We ran r2SCAN meta-GGA on O3≡Si• + CH3 near the polar-face SiO2/4H-SiC interface (4.6 Å into the amorphous SiO2 from interface 1, the Si face (0001) of 4H-SiC against SiO2) (remark: one site in one model; the site was built around H, so may be tight; a lower structure may be missing; not checked against measurements) and found that its BE relative to a free CH3 radical (positive = bound), charge state 0 initial and final is 3.90 eV, its binding energy (positive if bound) relative to a free CH3 radical (Fermi level at the VBM of 4H-SiC) is 2.40 eV, its binding energy (positive if bound) relative to a free CH3 radical (Fermi level at mid-gap of 4H-SiC) is 3.70 eV and its binding energy (positive if bound) relative to a free CH3 radical (Fermi level at the CBM of 4H-SiC) is 3.90 eV.